ZnAl₂SnN₄ (space group Pm) | HISS | theoretical band gap 3.11 eV
C₆H₁₈N₈O₆S₂ (space group P1̄) | HSEsol | theoretical band gap 4.25 eV
VWMoMn (space group P4₂/mmc), +1% uniaxial strain parallel to [001] | MACE-MPA-0 (machine-learned potential) | volume 14.4 Å³ per atom
Al₂InAs₃ (space group Cmc2₁), +0.75% uniaxial strain parallel to [001] | MACE-MPA-0 (machine-learned potential) | energy relative to the unstrained cell 0.505 meV/atom | uniaxial stress, positive in tension 0.854 GPa
TaWV₂C₄ (space group C2/m), lattice fixed to that of ZrWV₂C₄ | r2SCAN+D3(BJ) (remark: doubtful: the average over energy may be far from the value at the Fermi level itself, and can even change the other way) | density of states within about 0.2 eV of the Fermi level 0.438 states/eV per atom
BaRuPtO₆ (space group P3̄1m) | DFT (PBEsol) | density of states within about 0.4 eV of the Fermi level 0.620 states/eV per atom | energy relative to the P312 order 2.183 meV/atom
La3Cu (space group Cmcm) | BEEF-vdW (remark: doubtful: it includes the strain energy of another functional's geometry) | formation energy -0.10 eV per atom
RuCo₂Ir₂ZnGa₂ (space group P4mm) | DFT (PBEsol) | density of states within about 0.2 eV of the Fermi level 0.570 states/eV per atom | spin polarisation near the Fermi level 11.16 % | largest spin moment on one atom 1.390 μB